{"formula": "tetragonal FeIrRhW", "sg": "I-4m2, no. 119", "xc": "RPA@PBEsol", "remark": "doubtful: it includes the strain energy of another functional's geometry", "formation energy [eV per atom]": -0.22}
{"formula": "monoclinic ordered Sn₀.₄Si₀.₂Ge₀.₄", "sg": "Cm, no. 8", "xc": "HSE06 hybrid DFT", "formation energy [eV per atom]": 0.09}
{"formula": "tetragonal As₂BaCrNi", "sg": "I-4m2, no. 119", "xc": "HSE06 hybrid DFT", "remark": "doubtful: it includes the strain energy of another functional's geometry", "formation energy [eV per atom]": -0.78}
{"formula": "tetragonal Mg₄PbSeTe₄", "sg": "I4/mmm, no. 139", "xc": "r2SCAN meta-GGA", "formation energy [eV per atom]": -0.92}
{"formula": "rhombohedral BaCsF₃", "sg": "R3c, no. 161", "xc": "PET-MAD-S 1.6 (machine-learned potential)", "formation energy [eV per atom]": -3.63}
{"formula": "EuMn2Sb2", "sg": "P3m1", "xc": "vdW-DF2", "formation energy [eV per atom]": -0.31}
{"formula": "monoclinic Cu₅In", "sg": "C2/m, no. 12", "xc": "HSE06 hybrid DFT", "formation energy [eV per atom]": -0.02}
{"formula": "tetragonal Mo₂Ru₃", "sg": "I4/mmm, no. 139", "xc": "PET-OMat-S (machine-learned potential)", "formation energy [eV per atom]": 0.22}
{"formula": "orthorhombic Nb₁₁Ru", "sg": "Immm, no. 71", "xc": "HSE06 hybrid DFT", "formation energy [eV per atom]": -0.11}
{"formula": "tetragonal Au₂MgMnN₂Ni₄", "sg": "I4/mmm, no. 139", "xc": "DFT-LDA", "remark": "not the ground state; doubtful: it includes the strain energy of another functional's geometry", "formation energy [eV per atom]": -0.37}
{"formula": "LiO2Cl", "sg": "C2/c", "xc": "PBEsol+D3", "formation energy [eV per atom]": -1.04}
{"formula": "rhombohedral BaFGe", "sg": "R-3m, no. 166", "xc": "DFT (PBEsol)", "formation energy [eV per atom]": -2.20}
{"formula": "tetragonal Ag₂BGaS₄", "sg": "I-4, no. 82", "xc": "PET-OMAD-S (machine-learned potential)", "formation energy [eV per atom]": -0.41}
{"formula": "tetragonal Al₂GaMgZn", "sg": "I4mm, no. 107", "xc": "PBEsol+D3", "formation energy [eV per atom]": -0.07}
{"formula": "rhombohedral Ga₃Ti₂Zn", "sg": "R-3m, no. 166", "xc": "HSE06 hybrid DFT", "remark": "doubtful: it includes the strain energy of another functional's geometry", "formation energy [eV per atom]": -0.34}
{"formula": "monoclinic ordered Mg₀.₂₅Cd₀.₅Hg₀.₂₅Se₀.₂₅Te₀.₇₅", "sg": "Cm, no. 8", "xc": "AM05", "formation energy [eV per atom]": -0.47}
{"formula": "ZrNbZn6", "sg": "P4/mmm", "xc": "PET-OMat-S (machine-learned potential)", "formation energy [eV per atom]": -0.21}
{"formula": "Zr2WSi6", "sg": "C222", "xc": "r2SCAN meta-GGA", "formation energy [eV per atom]": -0.41}
{"formula": "tetragonal Ba₂CrO₅STa", "sg": "I4mm, no. 107", "xc": "LAK", "remark": "not the ground state; doubtful: it includes the strain energy of another functional's geometry", "formation energy [eV per atom]": -2.78}
{"formula": "orthorhombic InPt₂Zr", "sg": "Pmmm, no. 47", "xc": "DFT (PBEsol)", "formation energy [eV per atom]": -0.77}
{"formula": "rhombohedral magnesium thioaluminate (MgAl₂S₄)", "sg": "R-3m, no. 166", "xc": "HSE06+D3(BJ)", "formation energy [eV per atom]": -1.44}
{"formula": "tetragonal AuMoNiTi", "sg": "P4mm, no. 99", "xc": "HSE06 hybrid DFT", "remark": "doubtful: it includes the strain energy of another functional's geometry", "formation energy [eV per atom]": -0.07}
{"formula": "HfPt5", "sg": "Cmmm", "xc": "SevenNet-0 (machine-learned potential)", "formation energy [eV per atom]": -0.74}
{"formula": "cubic MgNbNiZn", "sg": "F-43m, no. 216", "xc": "rMS-RPBEl", "formation energy [eV per atom]": -0.04}